Calculated properties

| formula | space group | functional | result |
|---|---|---|---|
| AlLaSc<sub>2</sub>O<sub>6</sub> | R3, No. 146 | MACE-MPA-0 (machine-learned potential) | shear modulus (Hill average) 61.21 GPa; Young's modulus (Hill average) 161.3 GPa; elastic constant C11 268.9 GPa; elastic constant C12 128.3 GPa; elastic constant C13 87.00 GPa; elastic constant C33 208.0 GPa |
| PbTaCSn | P3m1, No. 156 | PET-OMat-S (machine-learned potential) | lowest optical phonon at the zone centre (negative if imaginary) 29.93 cm⁻¹ |
| CrZrN<sub>2</sub> | R-3m, No. 166 | MACE-MPA-0 (machine-learned potential) | bulk modulus 222 GPa |
| PbSi5N8 | R-3m | MACE-MPA-0+D3(BJ) (machine-learned potential) | shear modulus (Hill average) 178.0 GPa; Young's modulus (Hill average) 430.4 GPa; elastic constant C11 535.7 GPa; elastic constant C12 133.8 GPa; elastic constant C13 100.2 GPa; elastic constant C33 485.2 GPa |